Within RPBE, a complex of a substitutional Al impurity at the B site and a substitutional C impurity at the B site (AlB–CB) in h-BN (in the 0 charge state, C1 point group, lattice fixed at experiment) is found to have a mean distance from C to 2 N neighbours (for the defect's C) of 1.382 Å.